First-principles data

[transition-state theory on r2SCAN+rVV10] amorphous SiO2 with 4.1 OH per nm², reaction Ru(tmm)(CO)3 → Ru(tmm)(CO)2* + CO (Ru(tmm)(CO)3 = tricarbonyl(trimethylenemethane)ruthenium) at a full inhibitor layer of (dimethylamino)dimethyl(octyl)silane (bound by SiMe2(nOct)(NMe2) + H* → SiC10H23* + C2H7N; 2.8 per nm²), less one molecule per cell,, 1.45 nm² cell, gas at 10 Pa (remark: not checked against measurements; an unconfirmed saddle; one patch of a glass that a learned potential made; the reference layer relaxed to a lower form; the separated products may be too high; the slab has a lower form; with estimated vibrations): log10 of the net rate per site in s⁻¹, ignoring competing reactions (150 °C) = -16.5, log10 of the net rate per site in s⁻¹, ignoring competing reactions (250 °C) = -13.7, log10 of the net rate per site in s⁻¹, ignoring competing reactions (350 °C) = -11.8
[transition-state theory on ωB97M-V//r2SCAN+rVV10] amorphous HfO2 with 6.7 OH per nm², reaction [C4H10O3Si]H* + HfCl4 → [C4H10O3Si]HfCl3* + HCl at a full inhibitor layer of butyltrihydroxysilane (bound by Si(nBu)(OH)3 + OH* → SiC4H11O3* + H2O; 4.2 per nm²), less one molecule per cell,, 1.19 nm² cell, gas at 10 Pa (remark: not checked against measurements; an unconfirmed saddle; one patch of a glass that a learned potential made; the reference layer relaxed to a lower form; with estimated vibrations): log10 of the net rate per site in s⁻¹, ignoring competing reactions (150 °C) = -4.4, log10 of the net rate per site in s⁻¹, ignoring competing reactions (250 °C) = -1.1, log10 of the net rate per site in s⁻¹, ignoring competing reactions (350 °C) = 1.2
[r2SCAN+rVV10] clean (110) surface of tungsten, reaction HfCp2Cl2 → C10H9Cl2Hf* + H* (by C-H scission; HfCp2Cl2 = dichlorobis(cyclopentadienyl)hafnium) at a full inhibitor layer of aniline (bound by aniline → C6H6N* + ½ H2; 2.7 per nm²), supercell area of 1.48 nm²: reacting C-H distance at the transition state = 1.60 Å, reacting H-W distance at the transition state = 1.78 Å, reacting C-W distance at the transition state = 2.31 Å
[r2SCAN+rVV10] TiN(111), with a full layer of O in the places of the next N, and H on one O in three, carrying the product of O-H* + Ru(EtCp)2 → O-Ru(EtCp)* + EtCpH, reaction Ru(EtCp)* + H2 → RuH* + EtCpH, 0.93 nm² cell (remark: a structure isn't fully relaxed; the precursor's own reaction is doubtful): length of the new Ru-H bond in the product = 1.60 Å